{"compound": "Ti2CN", "space_group": "P4/mmm", "method": "r²SCAN", "remark": "doubtful: it includes the strain energy of another functional's geometry", "TiC–TiN mixing energy (Fm-3m endmembers as reference) [meV/atom]": -41.11}